First-principles data

Compound; System; Functional; Remark; Result
amorphous InGaZnO4 with 6.9 OH per nm²; "surface O atom (bonded to Ga, and to Ti of the adsorbate; 0.3 Å below the adsorbate-free surface's top heavy atom; one of 2 alike) beside the adsorbed product of the step O-H* + O-Ti(OiPr)3* → (O)2Ti(OiPr)2* + iPrOH (earlier: Ti(OiPr)4 binds at O-H and loses OiPr as iPrOH), coverage 0.86 per nm²"; PBEsol ΔSCF on r²SCAN+rVV10 geometries; "its lab check passed, but had no case like this; one small patch, and a learned potential made the glass; the surface is metastable, as it has a lower form; the product may have lower forms"; "O 1s binding energy (referenced to the vacuum level of the adsorbate-free surface, calibrated to one measured line) 535.11 eV; XPS chemical shift of O 1s from the substrate component 0.47 eV"
α-cristobalite SiO2(101) slab with single (Q3) silanols at a coverage of 4.9 nm⁻²; "O atom (in CH3O3Zn; bonded to O and Zn; accepting an H bond from O) of the adsorbed product of the step O-ZnMe* + O3 → O-Zn(OOOMe)* (earlier: ZnMe2 binds at O-H and loses Me as CH4), surface coverage 0.61 nm⁻²"; HSE06 ΔSCF on r²SCAN+rVV10 geometries; "its lab check passed, but had no case like this; the product may have lower forms; less sure, as electrons probably drifted into a level that the hole pulls down"; "O 1s binding energy (referenced to the vacuum level of the adsorbate-free surface, calibrated to one measured line) 538.05 eV; XPS chemical shift of O 1s from the substrate component 0.09 eV"
pristine copper (100) substrate; O atom (bonded to Mo, and to 2 Cu of the surface) of intact adsorbed MoO2Cl2, surface coverage 0.99 nm⁻²; r²SCAN ΔSCF on r²SCAN+rVV10 geometries; "its lab check passed, but had no case like this; at best metastable, as a reacted form is lower"; O 1s BE (vs. EF, one-point calibration to experiment) 530.52 eV
bare hexagonal La2O3(0001); "O atom (bonded to H and C, and to La of the surface; donating an H bond to O) of intact adsorbed hexafluoroacetylacetone (enol), coverage 0.83 per nm²"; PBEsol ΔSCF on r²SCAN+rVV10 geometries; "its lab check passed, but had no case like this; a little less sure, as it converged slowly"; O 1s binding energy (referenced to the vacuum level of the adsorbate-free surface, calibrated to one measured line) 537.32 eV
hydroxylated bixbyite In2O3(111) substrate with 3.4 × 10¹⁴ bridging OH groups/cm²; "surface O atom (bonded to In, and to Sn of the adsorbate; accepting an H bond from O; 0.7 Å above the adsorbate-free surface's top heavy atom) beside the adsorbed product of the step O-Sn(NMe2)3* + H2O → O-Sn(NMe2)2(OH)* + HNMe2 (earlier: Sn(NMe2)4 binds at O-H and loses NMe2 as HNMe2), surface coverage 0.56 nm⁻²"; r²SCAN ΔSCF on r²SCAN+rVV10 geometries; "its lab check passed, but had no case like this; the product may have lower forms"; "O 1s binding energy (referenced to the vacuum level of the adsorbate-free surface, calibrated to one measured line) 533.70 eV; XPS chemical shift of O 1s from the substrate component -0.17 eV; initial-state O 1s chemical shift referenced to the substrate signal -0.49 eV; final-state term of ΔEB(O 1s) relative to the substrate peak 0.32 eV"
amorphous Ta2O5 with 4.7 OH per nm²; "surface O atom (bonded to Ta, and to Zr of the adsorbate; accepting an H bond from O; 1.2 Å below the adsorbate-free surface's top heavy atom) beside the adsorbed product of the step O-H* + Zr(NMe2)4 → O-Zr(NMe2)3* + HNMe2, coverage 0.79 per nm²"; r²SCAN ΔSCF on r²SCAN+rVV10 geometries; "its lab check passed, but had no case like this; one small patch, and a learned potential made the glass; the surface is metastable, as it has a lower form; the product may have lower forms"; "O 1s binding energy (referenced to the vacuum level of the adsorbate-free surface, calibrated to one measured line) 534.64 eV; XPS chemical shift of O 1s from the substrate component -0.59 eV; initial-state O 1s chemical shift referenced to the substrate signal -0.55 eV; final-state term of ΔEB(O 1s) relative to the substrate peak -0.04 eV"
bare monoclinic HfO2(001); "surface O atom (bonded to 2 Hf, and to B of the adsorbate; level with the adsorbate-free surface's top heavy atom) beside intact adsorbed BCl3, coverage 0.95 per nm²"; PBEsol ΔSCF on r²SCAN+rVV10 geometries; "its lab check passed, but had no case like this; the surface is metastable, as it has a lower form; at best metastable, as a reacted form is lower; a bond of the surface opens"; "O 1s binding energy (referenced to the vacuum level of the adsorbate-free surface, calibrated to one measured line) 537.28 eV; XPS chemical shift of O 1s from the substrate component 1.10 eV"
bare Co(0001); O atom (bonded to H and C, and to Co of the surface) of intact adsorbed CF3COOH, coverage 1.19 per nm²; PBEsol ΔSCF on r²SCAN+rVV10 geometries; its lab check passed, but had no case like this; O 1s BE (vs. EF, one-point calibration to experiment) 533.11 eV
bare amorphous Al2O3; O atom (bonded to C) of intact adsorbed CO, coverage 0.90 per nm²; r²SCAN ΔSCF on r²SCAN+rVV10 geometries; "one small patch, and a learned potential made the glass; less sure, as electrons probably drifted into a level that the hole pulls down"; "O 1s binding energy (referenced to the vacuum level of the adsorbate-free surface, calibrated to one measured line) 541.61 eV; XPS chemical shift of O 1s from the substrate component 4.74 eV; final-state term of ΔEB(O 1s) relative to the substrate peak 0.50 eV"
Ru(0001), with a full layer of H in fcc hollows; "O atom (in a molecule with no bond to the surface; bonded to C) of intact adsorbed benzaldehyde, coverage 0.99 per nm²"; RPBE ΔSCF on r²SCAN+rVV10 geometries; "its lab check passed, but had no case like this; a charge-transfer final state, so the main line may lie higher"; O 1s BE (vs. EF, one-point calibration to experiment) 530.54 eV
bare AlN (10-10) substrate; "O atom (in C5H2F5O2; bonded to H and C, and to Al of the surface; donating an H bond to O) of reacted hexafluoroacetylacetone (enol) (split into C5H2F5O2 (on Al and N) and F (on Al)), surface coverage 1.08 nm⁻²"; PBEsol ΔSCF on r²SCAN+rVV10 geometries; "its lab check passed, but had no case like this; other products may be lower"; O 1s binding energy (referenced to the vacuum level of the adsorbate-free surface, calibrated to one measured line) 539.39 eV
bare β-Ga2O3(010); "surface O atom (bonded to 2 Ga, and to Si of the adsorbate; 0.1 Å above the adsorbate-free surface's top heavy atom) beside reacted SiCl4 (split into Cl2Si (on O) and 2 × Cl (on Ga)), coverage 0.73 per nm²"; r²SCAN ΔSCF on r²SCAN+rVV10 geometries; "its lab check passed, but had no case like this; the surface is metastable, as it has a lower form; other products may be lower"; "O 1s binding energy (referenced to the vacuum level of the adsorbate-free surface, calibrated to one measured line) 537.96 eV; XPS chemical shift of O 1s from the substrate component 1.62 eV; initial-state O 1s chemical shift referenced to the substrate signal 1.42 eV; final-state term of ΔEB(O 1s) relative to the substrate peak 0.20 eV"
hydroxylated rutile SnO2(110), with 4.7 terminal OH and 4.7 bridging OH per nm²; "surface O atom (bonded to 3 Sn, and to Zn of the adsorbate; 2.1 Å below the adsorbate-free surface's top heavy atom) beside the adsorbed product of the step O-H* + O-ZnEt* → (O)2Zn* + C2H6 (earlier: ZnEt2 binds at O-H and loses Et as C2H6), coverage 0.78 per nm²"; r²SCAN ΔSCF on r²SCAN+rVV10 geometries; "its lab check passed, but had no case like this; the product may have lower forms"; "O 1s binding energy (referenced to the vacuum level of the adsorbate-free surface, calibrated to one measured line) 536.13 eV; XPS chemical shift of O 1s from the substrate component 0.13 eV; initial-state O 1s chemical shift referenced to the substrate signal 0.04 eV; final-state term of ΔEB(O 1s) relative to the substrate peak 0.09 eV"
hydroxylated wurtzite ZnO(0001), with 5.6 bridging OH per nm²; "surface O atom (bonded to H and Zn, and to Si of the adsorbate; donating an H bond to O; 0.6 Å above the adsorbate-free surface's top heavy atom) beside intact adsorbed Si2H6, coverage 0.92 per nm²"; r²SCAN ΔSCF on r²SCAN+rVV10 geometries; "its lab check passed, but had no case like this; the slab has an unscreened polarization field; the slab's own field lowers the top's lines by roughly 0.2 eV against the substrate's; at best metastable, as a reacted form is lower; a bond of the surface opens"; "O 1s binding energy (referenced to the vacuum level of the adsorbate-free surface, calibrated to one measured line) 534.74 eV; XPS chemical shift of O 1s from the substrate component 1.47 eV; initial-state O 1s chemical shift referenced to the substrate signal 0.55 eV"
hydroxylated monoclinic ZrO2(-111), with 4.5 bridging OH per nm²; "surface O atom (bonded to 3 Zr, and to Hf of the adsorbate; 1.0 Å below the adsorbate-free surface's top heavy atom) beside the adsorbed product of the step O-Hf(NMe2)3* + H2O → O-Hf(NMe2)2(OH)* + HNMe2 (earlier: Hf(NMe2)4 binds at O-H and loses NMe2 as HNMe2), coverage 0.75 per nm²"; HSE06 ΔSCF on r²SCAN+rVV10 geometries; "its lab check passed, but had no case like this; the product may have lower forms"; "O 1s binding energy (referenced to the vacuum level of the adsorbate-free surface, calibrated to one measured line) 534.67 eV; XPS chemical shift of O 1s from the substrate component 0.03 eV"
θ-TaN(0001), with a full layer of NH in the places of the next N; "O atom (in ClMoO2; bonded to Mo; accepting 2 H bonds from N; one of 2 alike) of the adsorbed product of the step N-H* + MoO2Cl2 → N-MoO2Cl* + HCl, surface coverage 1.12 nm⁻²"; PBEsol ΔSCF on r²SCAN+rVV10 geometries; "its lab check passed, but had no case like this; an idealized termination; the program warned about the relaxation's electronic state; the slab is probably too thin, so it may be 0.4 eV off; the product may have lower forms"; O 1s BE (vs. EF, one-point calibration to experiment) 530.04 eV